- (100)-oriented BaMg2Si2 surface (space group I4/mmm, no. 139), film thickness 11.5 Å: r2SCAN+SOC electron work function 3.19 eV
- (110)-oriented ordered Hf0.8Zr0.2C surface (space group I4/mmm, no. 139), film thickness 9.2 Å: DFT (PBEsol) electron work function 4.12 eV
- Pd2Au2Ag3 (space group C2/m), (110) surface, 3.7 Å film: r2SCAN meta-GGA electron work function 4.62 eV
- CaMgYZn, slab model of the (110) surface, about 10 Å thick, with barium in place of the outermost calcium: DFT (PBEsol) electron work function 2.77 eV
- (100)-oriented BFeIr surface (space group Fdd2, no. 43), film thickness 8.4 Å: r2SCAN meta-GGA electron work function 4.88 eV
- Nb2Rh2InSb (space group I-42d), (110) surface, 6.5 Å film: MGGAC electron work function 4.28 eV
- (101)-oriented AlCrCu surface (space group P4/nmm, no. 129), film thickness 8.3 Å: r2SCAN meta-GGA electron work function 4.03 eV
- (001)-oriented HgSiTe4Tl2 surface (space group I-42m, no. 121), film thickness 10.5 Å: r2SCAN meta-GGA electron work function 5.10 eV
- (110)-oriented Al2CuPt3 surface (space group P4/mmm, no. 123), film thickness 8.0 Å: HSE06 hybrid DFT electron work function 4.95 eV
- (11-20)-oriented CaNiSi2 surface (space group P6_3/mmc, no. 194), film thickness 3.8 Å: DFT-LDA electron work function 4.11 eV
- (110)-oriented Ru3Sc4Si surface (space group P4/mmm, no. 123), film thickness 9.1 Å: r2SCAN meta-GGA electron work function 4.15 eV
- (001)-oriented PdTi4 surface (space group I4/mmm, no. 139), film thickness 8.5 Å: HSE06 hybrid DFT electron work function 3.18 eV
- (10-11)-oriented Mo5Ta2 surface (space group R-3m, no. 166), film thickness 7.6 Å: DFT (PBEsol) electron work function 4.06 eV
- (100)-oriented Bi2OSr4 surface (space group I4mm, no. 107), film thickness 12.4 Å: DFT-LDA electron work function 2.41 eV
- (100)-oriented In2NiSc2Sn4 surface (space group Cmmm, no. 65), film thickness 8.5 Å: N12 electron work function 3.85 eV
- (11-20)-oriented Ni4Sn2YZn surface (space group R-3m, no. 166), film thickness 8.4 Å: r2SCAN+rVV10 electron work function 4.42 eV
- (10-10)-oriented In3NiRh2 surface (space group P-3m1, no. 164), film thickness 7.8 Å: HSE06 hybrid DFT electron work function 4.38 eV
- (010)-oriented Ni3Pt surface (space group C2/m, no. 12), film thickness 6.5 Å: HSE06 hybrid DFT (remark: doubtful) electron work function 4.37 eV
- (10-11)-oriented AuCu2Sn4 surface (space group R-3m, no. 166), film thickness 11.2 Å: r2SCAN+D3(BJ) electron work function 4.32 eV
- Ti2NbCN2 (space group I4mm), (110) surface, 6.4 Å film: r2SCAN+SOC electron work function 2.98 eV
- (110)-oriented CrMoTa4 surface (space group P4/mmm, no. 123), film thickness 11.2 Å: r2SCAN meta-GGA electron work function 4.71 eV
- TaWCo4 (space group P-3m1), (10-10) surface, 4.0 Å film: AM05 electron work function 3.93 eV
- Hf2CBi (space group P63/mmc), (11-20) surface, 6.8 Å film: AM05 electron work function 3.59 eV
- (100)-oriented GeSmTi surface (space group I4/mmm, no. 139), film thickness 6.0 Å: DFT (PBEsol) electron work function 3.33 eV